A substrate-free layer, 0.72 nm thick, parallel to the (100) plane of cubic NiAl (nickel monoaluminide) (Pm-3m) (5-atomic-layer slab, Al termination on both surfaces, ordered H overlayer adsorbed on the upper one at a coverage of 6.1 atoms/nm²) was studied in r2SCAN (remark: this method missed its lab check on elements' work functions), where its average work function of the top and bottom surfaces equals 4.40 eV. Within PBEsol on rescaled r2SCAN geometries, a free-standing 0.71 nm thick (100) film of CoSi2 (Fm-3m) (5 atomic layers, both faces Si-terminated, with 7.1 F atoms/nm² adsorbed in an ordered layer on the top face) (remark: this method missed its lab check on elements' work functions) is found to have an average work function of the top and bottom surfaces of 5.40 eV. Within r2SCAN+rVV10, a full inhibitor layer of acetylacetone (enol) (bound by Hacac → C5H7O2* + ½ H2) on Mo(110) (clean surface) (inhibitor coverage 3.3 nm⁻² (molecules), 1.54 nm² cell) (remark: this form may be reached only by further steps) is found to have a work function (WF) of 3.08 eV. Within rev-vdW-DF2, (10-11)-oriented, silicon-terminated hexagonal MoSi2 with an atomic molybdenum overlayer (1.07 nm² surface supercell) (remark: the surface itself rearranges; lies above a mixture of thinner and denser layers in rev-vdW-DF2) is found to have an electron work function at a surface coverage of 3.7 nm⁻² of 4.37 eV, an average Bader charge per adsorbate at a coverage of 3.7 nm⁻² of 0.21 e, an electron work function at a surface coverage of 5.6 nm⁻² of 4.35 eV and an average Bader charge per adsorbate at a coverage of 5.6 nm⁻² of 0.14 e. an adlayer of NO on Si-terminated HfSi(210) (axes b < c < a) (1.07 nm² cell) was studied in rev-vdW-DF2 (remark: the surface itself rearranges), where its electron work function at a surface coverage of 11.2 nm⁻² equals 6.21 eV and its average Bader charge per adsorbate at a coverage of 11.2 nm⁻² equals -1.33 e. S-adsorbed Ru(0001) (θ = 11.9 S/nm², initially adsorbate-free surface) (surface unit cell of 0.76 nm²) was studied in rev-vdW-DF2//r2SCAN+rVV10 (remark: a rebuilt layer, which a real surface needn't reach; r2SCAN+rVV10 missed its lab check on level shifts), where its surface work function equals 5.24 eV and its work function shift with respect to the unmodified surface equals 0.00 eV. Ir(111) bearing a Cp adlayer (1.61 nm² surface supercell) was studied in rev-vdW-DF2, where its electron work function at a surface coverage of 2.5 nm⁻² equals 3.79 eV, its average Bader charge per adsorbate at a coverage of 2.5 nm⁻² equals -0.22 e, its electron work function at a surface coverage of 3.1 nm⁻² equals 3.59 eV, its average Bader charge per adsorbate at a coverage of 3.1 nm⁻² equals -0.26 e, its electron work function at a surface coverage of 3.7 nm⁻² equals 4.03 eV and its average Bader charge per adsorbate at a coverage of 3.7 nm⁻² equals -0.23 e. Within r2SCAN+rVV10, pseudomorphic Os on Pd(100) (3 monolayers) (remark: the slab's magnetism may be an artefact) is found to have a workfunction of 5.40 eV, a d_min between first-ML atoms and substrate Pd of 2.71 Å, a net atomic charge from Bader analysis, per first-layer atom of 0.07 e, an abs(ms) per atom in the topmost layer, Hirshfeld partitioning of 0.22 μB and an Ed − EF of the surface layer of -1.49 eV.